TiN by GGA-PBE (remark: without LO-TO splitting) -> top zone-centre optical mode 506 cm-1
rhombohedral LiInCl$_4$ (R-3m), at 2 GPa by GGA-PBE -> lowest q = 0 optical phonon frequency ν$_{opt}$ (minus sign if imaginary) -75.62 cm-1